Calculated properties

cubic indium sesquioxide, molybdenum-carbon pair (Mo_In–C_O), lowest formation energy configuration for each q
functional: HSE06
remark: its two charges lie on unlike sites or axes; not checked against measurements
Fermi level above E_V at which the stable charge state changes between +3 and +1, for a hydrostatic volume change of -1.5%: 1.818 eV
Fermi level above E_V at which the stable charge state changes between +3 and +1, for a hydrostatic volume change of +1.5%: 1.933 eV
(+3/+1) transition level above the valence band maximum under -2% biaxial (001) in-plane strain, for the lowest-energy orientation: 1.842 eV
(+3/+1) transition level above the valence band maximum under +2% biaxial (001) in-plane strain, for the lowest-energy orientation: 1.965 eV
ε(+3/+1) − E_VBM for the lowest-energy orientation under [110] uniaxial stress at -1% strain: 1.862 eV
ε(+3/+1) − E_VBM for the lowest-energy orientation under [110] uniaxial stress at +1% strain: 1.894 eV

an O vacancy near the interface of Si4O5N2 on Si(001), 4.7 Å into the amorphous Si4O5N2 from interface 1
functional: r2SCAN
remark: one site in one model; one charge is only metastable; the defect moves or rebonds away from this site; its rebonding leaves an atom further out short of a bond; the same calculation in HSE06 missed its lab check
thermodynamic charge-state transition energy (+2/+1) from the top of the silicon valence band: -0.69 eV

amorphous ternary oxide containing gallium and zinc in a mole ratio of 1 to 5, Zn atom (bonded to 5 O; 2.89 Å from the defect) at interstitial H (charge -1; as H on metal; nearest metals Zn at 1.6 Å, Zn at 1.7 Å, Zn at 2.7 Å, Zn at 2.9 Å and Zn at 3.0 Å)
functional: r2SCAN
remark: not checked against measurements; a learned potential made the glass; usually not the lowest form at this charge; includes a lasting rearrangement of the glass; without the cell's charged background, about 0.2 eV higher per unit of positive charge; with the core hole its sign may differ
Zn 1s binding energy shift in the initial-state approximation, relative to the Zn mean in the pristine film: 0.28 eV
initial-state zinc 1s core-electron binding energy minus that of the same atom without the defect: 0.18 eV

solid Lu(C2H12B2N)3(thf) (C2H12B2N has SMILES [BH3-][N+]([BH3-])(C)C), P21/c molecular crystal with 4 formula units in the primitive unit cell
functional: r2SCAN+rVV10//rev-vdW-DF2
remark: the same calculation in rev-vdW-DF2 missed its lab check on differences between like compounds; melting and decomposition are ignored
log10 of the vapor pressure in Pa at 25 °C: -8.6
log10 of the vapor pressure in Pa at 200 °C: 1.1
log10 of the vapor pressure in Pa at 250 °C: 2.7
log10 of the vapor pressure in Pa at 300 °C: 4.0
sublimation point at 1 Torr: 504 K

reaction Si2H6* + Cl* → SiH3SiH2* + HCl* on Si-terminated IrSi(011) (axes b < a < c) precovered with 8.9 Cl per nm², cell cross-section 1.57 nm^2
functional: r2SCAN+rVV10//rev-vdW-DF2
remark: the same calculation in rev-vdW-DF2 missed its lab check on clean surfaces' barriers; it binds differently on the clean surface
ΔΔE_TS (covered − clean, each vs. gas phase): 1.58 eV

vitreous ZrSiO4, one H2O molecule, deepest energy well in a single cell, centered 2.42 Å from the closest atom of the undisturbed matrix, with a closest contact of 1.60 Å between H and O
functional: r2SCAN+rVV10
remark: not checked against measurements; a learned potential made the glass; bonds of the glass change; for the intact gas, which may also react with the glass
solution energy E_sol (gas-phase reference, negative = bound): -1.29 eV
ΔZPE of dissolution: 0.13 eV

alpha-Al2O3 [R-3c], La on Al's site next to Zn on Al's site, charge -1, atom: Zn with 6 O at 1.91 to 2.27 Å, part of the defect
functional: PBEsol ΔSCF on r2SCAN geometries
remark: such values missed their lab check, which had only other elements
Zn 2p core-level binding energy shift relative to substitutional Zn on the Al site in charge state -1: 0.12 eV

wurtzite gallium(III) nitride [P6_3mc], tin-calcium pair (Sn_Ga–Ca_Ga), lowest formation energy configuration for each q
functional: HSE06
remark: not checked against measurements
lowest principal value of the force dipole tensor at defect charge q = +1, Fermi level at the top of the valence band (positive when it dilates the crystal): 16.8 eV
intermediate principal component of the defect elastic dipole in charge state +1, Fermi energy at the valence-band maximum, positive for a defect that expands the host: 24.2 eV
largest principal elastic dipole component, q = +1, Fermi level referenced to and set at the VBM (positive sign for lattice dilation): 24.6 eV

indium gallium zinc oxide [R3m], cobalt substituting for indium, ordered model, charge q = 0, n_def = 1×10²⁰ cm⁻³
functional: PBEsol (partly with r2SCAN force constants) + T-matrix and Boltzmann transport
remark: the same calculation in r2SCAN missed its lab check; the real, disordered material conducts heat much less well
average phonon-defect scattering rate at 0.5 THz: 0.011 ns⁻¹
average phonon-defect scattering rate at 1.5 THz: 0.96 ns⁻¹
average phonon-defect scattering rate at 3 THz: 21 ns⁻¹

monoclinic HfO2 [P21/c], interstitial Mg, charge +2, no free-carrier scattering, 1e20 defects/cm³, averaged over directions
functional: HSE06 (partly with r2SCAN force constants) + T-matrix and Boltzmann transport
remark: the same calculation in r2SCAN missed its lab check on dopants that give free carriers; the defect's scattering is probably a little low; the host's anharmonic force constants fit less well than usual
phonon thermal conductivity k_ph at room temperature for a Casimir length of 20 nm: 4.59 W/(m·K)
phonon thermal conductivity k_ph at room temperature for a Casimir length of 100 nm: 6.85 W/(m·K)
phonon thermal conductivity k_ph at room temperature for a Casimir length of 1000 nm: 9.50 W/(m·K)

h-BN [P63/mmc], N on B's site next to a vacancy of B, at the measured lattice, charge -2, spin 1/2, about C1 symmetry, nucleus: N with 1 N at 1.42 Å and 2 B at 1.46 to 1.52 Å, 1.42 Å from the atom with the most spin
functional: r2SCAN on HSE06 geometries
C_Q(¹⁴N): 5.29 MHz
local spin population from Voronoi analysis: 0.027 electrons

W on Se's site in free-standing monolayer 2H-MoSe2
functional: r2SCAN+rVV10
remark: such values missed their lab check
(0/-) CTL above the VBM: 1.23 eV
(0/-) CTL below the CBM: 0.34 eV
position of the 0/-1 defect transition level relative to E_vac: -4.35 eV

β-PbF2(111), reaction Pb* + 2 F* + CO(g) → Pb vacancy + PbF2(CO)(g) at a top Pb atom (originally bonded to 7 F), 1.35 nm² cell
functional: r2SCAN+rVV10
remark: not checked against measurements; the vacancy's form may be peculiar to r2SCAN+rVV10
total reaction energy per atom removed: 2.60 eV

HZO [Pc], lanthanum-lanthanum pair (La_Zr–La_Hf), polar orthorhombic phase, Hf and Zr in alternate (001) planes, charge -1, spin 1/2, about C1 symmetry, nucleus: La with 8 O at 2.22 to 3.00 Å, part of the defect, 6.36 Å from the atom with the most spin
functional: HSE06
remark: this charge is never the stable one; the defect's images may have set the spin's place; the isotropic part lacks core polarization
¹³⁹La isotropic hyperfine coupling constant: -0.54 MHz
¹³⁹La dipolar hyperfine term A_dip (A∥ = A_iso + 2A_dip): 0.09 MHz

gas-phase insertion pathway from SiH2Cl2 + GeH2 to GeH3SiHCl2
functional: CCSD(T)//ωB97X-D3(BJ)
298 K reaction enthalpy: -175.5 kJ/mol

diffusion of the Ir self-interstitial along the coincidence interface of IrAl(110) with Ta-terminated WC-type TaN(0001), matched at 9:16 surface cells, rotated by 5.9°, TaN strained by -0.4% and -4.2%
functional: PBEsol
remark: the same calculation in r2SCAN missed its lab check; an idealized interface; a path might leave an antisite behind; may depend on the cell's width
migration barrier in the easiest direction minus the bulk's, plus the segregation energy: -2.33 eV

otherwise bare NiSi(010) slab (Pnma, with b the smallest lattice parameter) carrying 3.5 S adatoms per nm², reaction 1/2 S2(g) → S(surface), 1.13 nm^2 surface supercell
functional: rev-vdW-DF2//r2SCAN+rVV10
remark: not checked against measurements; a rebuilt layer, which a real surface needn't reach; the starting surface has a lower form
mean ΔE_rxn from zero up to this coverage: -2.64 eV
mean energy of reaction for raising the coverage from 0.9 per nm² to this value: -2.63 eV

pristine GaAs(110), C atom (bonded to 2 H, C and Al; one of 2 alike) of intact adsorbed AlEt3, adsorbed at a surface density of 0.74 × 10¹⁴ per cm²
functional: HSE06 ΔSCF on r2SCAN+rVV10 geometries
remark: not checked against measurements; partly dissociated, with a bond stretched by over 18%
C 1s core-level shift vs. C bonded to 2 H, C and Al in gas-phase Al(C2H5)3: -0.85 eV

3C-silicon carbide [F-43m], platinum interstitial, +2 charge state, excluding phonon scattering by free carriers
functional: HSE06 (partly with r2SCAN force constants) + T-matrix and Boltzmann transport
remark: the same calculation in r2SCAN missed its lab check on dopants that give free carriers; the defect's scattering is probably a little low; may not be converged in the phonon mesh; from a small supercell, whose images affect the defect strongly
k_L (300 K, defect conc. 1e17 cm⁻³): 535 W/(m·K)
lattice thermal conductivity (LTC) with 1 × 10^18 defects/cm^3 at room temperature: 497 W/(m·K)
κ_ph (T = 300 K, n_def = 1 × 10¹⁹ cm⁻³): 351 W/(m·K)
k_ph (300 K, defect conc. 1e20 cm⁻³): 130 W/(m·K)

clean Ge(100)-p(2×2) with buckled dimers, F atom (bonded to C; F-C 1.34 Å; one of 2 alike) of intact adsorbed hexafluorobutadiene, adsorbed at a surface density of 0.78 × 10¹⁴ per cm²
functional: HSE06 ΔSCF on r2SCAN+rVV10 geometries
remark: not checked against measurements
F 1s core-level shift vs. gas-phase C4F6 (F bonded to C, F–C bond length 1.35 Å): -1.82 eV

Y-doped polar orthorhombic Hf0.5Zr0.5O2 (Pca2₁) with Y on 12.5% of cation sites and charge-compensating vacancies on 3.12% of O sites, biaxially strained (0%) (001) film, single Hf14Zr14Y4O62 SQS, coherent polarization reversal, O-crossing path through Pbcm (cation planes traversed)
functional: HSE06 on r2SCAN+rVV10 geometries
remark: not checked against measurements
transition-state energy for polarization switching, relative to the initial polar state: 192.5 meV per formula unit

first intermediate in the aqueous cleavage of the Hf-N bond of Hf(NH2)3-NHHf(NH2)3 (a cluster model of a nitrogen-rich nitride of Hf) by F⁻, 3 further explicit waters, etchant at 1 mol/L, a path on which the metal first binds the new group; at this point: with the bond whole and a new group other than water on the metal
functional: ωB97M-V/SMD//B3LYP-D4
WBI(Hf–N_leaving): 0.46
intrinsic atomic orbital (IAO) charge on the Hf center: 1.53 e
IAO partial charge of the leaving nitrogen atom: -0.98 e

otherwise H-covered Si(001)-2×1, band of the antisymmetric deformation of GeH3 bonded to Si (mixed with the antisymmetric deformation of GeH3 bonded to Sn; 2 modes per cell) at the reacting site after the step Ge2H6(g) → GeH3* + GeH3* (at the two atoms of one dimer (bare Si and bare Sn)), 2.4 nm² cell
functional: rev-vdW-DF2
remark: not checked against measurements; the product may have lower forms
infrared intensity per cell for polarization perpendicular to the surface: 3.1 km/mol

a Ga dangling bond (backed by three N) with added OH near the interface of Si3N4 on the polar faces of Al0.25Ga0.75N, 0.6 Å into the Al0.25Ga0.75N from interface 1, the metal face, (0001), of Al0.25Ga0.75N against Si3N4
functional: HISS
remark: one site in one model; a metastable level in HSE06; the glass itself may hold the carrier; a lower structure may be missing; the passivant also bonds to other atoms; the carrier is trapped on other atoms nearby; its depth differs with its charge; the same calculation in HSE06 missed its lab check
(+1/0) charge transition level above the VBM of Al0.25Ga0.75N: 0.86 eV

non-crystalline SiOₓ of composition x = 1.75 (Si40O70 cell), one N2 molecule, deepest energy well in a single cell, centered 3.05 Å from the closest atom of the undisturbed matrix, with a closest contact of 3.08 Å between N and O
functional: r2SCAN+rVV10
remark: not checked against measurements; the glass is a bond-switching model
solution energy E_sol (gas-phase reference, negative = bound): -0.26 eV
ΔZPE of dissolution: 0.02 eV

diplatinum silicide [I4/mmm], freestanding 1.22-nm-thick (112)-oriented thin film, at 300 K, for charge transport in the [1-10] direction in a slab of 6 atomic planes
functional: r2SCAN
remark: not checked against measurements
G_ball/W: 6.42 G₀/nm
Sharvin conductance per unit cross section G_Sh/A: 0.407 ×10¹⁵ S/m²
ballistic conductance per unit area relative to bulk: 0.754
conductivity relative to bulk at the same constant relaxation time: 0.471

rutile stannic oxide [P4_2/mnm], vacancy-niobium pair (Vac_Sn–Nb_Sn), lowest formation energy configuration for each q
functional: r2SCAN
remark: not checked against measurements
lowest principal value of the force dipole tensor at defect charge q = -3, Fermi level at the top of the valence band (positive when it dilates the crystal): 4.4 eV
intermediate principal component of the defect elastic dipole in charge state -3, Fermi energy at the valence-band maximum, positive for a defect that expands the host: 10.1 eV
largest principal elastic dipole component, q = -3, Fermi level referenced to and set at the VBM (positive sign for lattice dilation): 11.7 eV

amorphous In-Ga-Zn oxide (In:Ga:Zn = 2:3:1), O atom (bonded to 1 In and 2 Ga; 3.97 Å from the defect) at interstitial H (charge +1; as a hydroxyl; nearest metals Ga at 2.5 Å, Zn at 2.6 Å, Zn at 2.8 Å, In at 2.9 Å and In at 2.9 Å)
functional: LAK on r2SCAN geometries
remark: such values missed their lab check; a learned potential made the glass
¹⁷O C_Q: 4.71 MHz

amorphous In-Zn oxide (In:Zn = 1:3), Zn atom (bonded to 4 O; 3.85 Å from the defect) at interstitial H (charge -1; as H on metal; nearest metals Zn at 1.6 Å, Zn at 1.7 Å, Zn at 2.8 Å, Zn at 3.1 Å and Zn at 3.2 Å)
functional: HSE06 on r2SCAN geometries
remark: such values missed their lab check; a learned potential made the glass; usually not the lowest form at this charge; includes a lasting rearrangement of the glass; the sign means little, as η is near 1
electric quadrupole interaction constant C_Q(⁶⁷Zn): 14.9 MHz

adsorbed SiHCl3 on tetragonal WSi2(112) (Si termination, 6.4 Br/nm² preadsorbed), cell cross-section 1.24 nm^2
functional: optB88-vdW//rev-vdW-DF2
remark: the same calculation in rev-vdW-DF2 missed its lab check on clean surfaces; the surface itself rearranges; the layer has a lower arrangement that the search missed
adsorption energy E_ads (negative = bound): -0.50 eV
shift in adsorption energy vs. the clean surface (positive if weaker): 0.00 eV

pristine TiN(100) surface, reaction B2H6 → H* + B2H5* (dissociative adsorption), periodic surface cell, 1.16 nm²
functional: r2SCAN+rVV10
TS bond length of the B–H bond that is cleaved: 2.54 Å
minimum possible magnitude of the imaginary frequency at the saddle point: 369 1/cm

tin(IV) sulfide [P-3m1], (10-10) cleavage, 1T polytype, cleaved between atomic planes 1.06 Å apart, S-terminated on both sides
functional: r2SCAN+rVV10
remark: not checked against measurements
relaxed cleavage energy (sum over both faces, 1×1 cell): 1.141 J/m^2
rigid decohesion energy (sum over both surfaces, no relaxation): 1.768 J/m^2
maximum traction under rigid separation: 12.4 GPa
opening displacement at peak traction: 0.51 Å
unrelaxed work of separation per bond broken: 1.20 eV